Compound & Symmetry & Theory & Volumetric mass density [g cm⁻³] & Signed distance to the hull of all other phases (positive above) [meV/atom] & Cohesive energy [eV per atom] \\
\hline
Y2FeS5 & P21/c & r²SCAN+rVV10 & 3.89 & 104 & 5.25 \\